| crystal | space group | system | functional | result |
|---|---|---|---|---|
| LaYRu<sub>2</sub>Zn | #44 | neutral yttrium on the zinc site (YZn), 30-atom supercell | PBEsol | density of states within about 0.4 eV of the Fermi level 0.768 states/eV per atom |
| Co<sub>11</sub>Pb<sub>5</sub> | #221 | - | LDA | formation energy 0.55 eV/atom |